| formula | symmetry | case | theory | calculated bandgap [eV] |
|---|---|---|---|---|
| Ru2PtNiAl4 | P4mm | - | HSE06 | 0.00 |
| Al3CuY2 | P63/mmc | - | HSE06 | 0.00 |
| (11-20)-oriented AuMg2Ba surface | R3m | 7.2-Å-thick slab | AM05 | 0.00 |
| Zn2Cs2STe2 | C2/m | - | LDA | 1.34 |
| Co2CaSi2 | - | (100) thin film, ca. 10 Å thick | LDA | 0.00 |
| (10-10)-oriented CuPd3 surface | P63/mmc | 9.3-Å-thick slab | HSE06 | 0.00 |
| (11-20)-oriented PdLaSi surface | P63/mmc | 6.3-Å-thick slab | PBEsol | 0.00 |
| Ag3Gd3SiGe2 | P-6 | - | r2SCAN | 0.00 |
| YScAg4 | Cmmm | (100) surface, 10.2 Å film | rev-vdW-DF2 | 0.00 |
| (100)-oriented AlAg2 surface | C2/c | 7.1-Å-thick slab | r2SCAN | 0.00 |
| Al8Cu3Ag2 | Cmmm | - | HSEsol | 0.00 |
| CrSrBaO4 | P21/m | - | PBEsol+DMFT | 1.51 |